Simulation summary

[r²SCAN+rVV10 with HSE06 band edges] Ti₃C₂Cl₂/monolayer SnS junction (remark: this method failed a lab check: a barrier's change between two contacts, against spectra): electron barrier = 1.57 eV, hole barrier = 0.572 eV